Computed values

vdW-DF-cx gives rhombohedral Nb3MoS8 (No. 160) (+1.5% biaxial strain in the (0001) plane) a theoretical band gap of 0.0 eV.
HSE06 predicts that Pb3SnO6 (R-3) (-1% uniaxial strain along [11-20]) has a theoretical band gap of 1.7 eV.